At the r2SCAN level, NbWMo in P3m1, no. 156 shows a bulk resistivity at room temperature of 4 micro-ohm cm.
According to PBEsol, Mo₂Nb₃N₅ in P6̄m2, no. 187 has a bulk resistivity at room temperature of 77 micro-ohm cm.
At the PBEsol level, La2PtRhP2 in P-6m2 shows a bulk resistivity at room temperature of 35 micro-ohm cm.
According to r2SCAN, CuAl₃ in C2/c, no. 15 has a bulk resistivity at room temperature of 5 micro-ohm cm.
At the PBEsol level, MoPt₂Ag in P4/mmm, no. 123 (remark: doubtful) shows a bulk resistivity at room temperature of 12 micro-ohm cm.
According to r2SCAN, Mo₂GaC MAX phase in P6₃/mmc, no. 194 has a bulk resistivity at room temperature of 32 micro-ohm cm.
According to PBEsol, Hf2V3Pt in R-3m has a bulk resistivity at room temperature of 44 micro-ohm cm.
According to PBEsol, Al₃N₂As in I4̄m2, no. 119 (in the Ga₃N₂As lattice) (remark: doubtful) has a bulk resistivity at room temperature of 84 micro-ohm cm.
At the PBEsol level, MgSc2In in Pmmm shows a bulk resistivity at room temperature of 32 micro-ohm cm.
At the PBEsol level, NbV₃CN₃ in P3m1, no. 156 (in the NbW₃CN₃ lattice) shows a bulk resistivity at room temperature of 47 micro-ohm cm.
At the r2SCAN level, CaMgPd₂Al₂ in P3̄m1, no. 164 shows a bulk resistivity at room temperature of 13 micro-ohm cm.
According to PBEsol, Sc2SbTe in R3m has a bulk resistivity at room temperature of 47 micro-ohm cm.
According to r2SCAN, BaCuZnAs₂ in I4̄m2, no. 119 has a bulk resistivity at room temperature of 41 micro-ohm cm.
At the PBEsol level, ZrAgCu in P6̄m2, no. 187 shows a bulk resistivity at room temperature of 27 micro-ohm cm.
According to r2SCAN, PtNiSi2 in Pmc21 (on the lattice of CoNiSi2) has a bulk resistivity at room temperature of 15 micro-ohm cm.
According to PBEsol, YPd₅Ga in P4/mmm, no. 123 has a bulk resistivity at room temperature of 11 micro-ohm cm.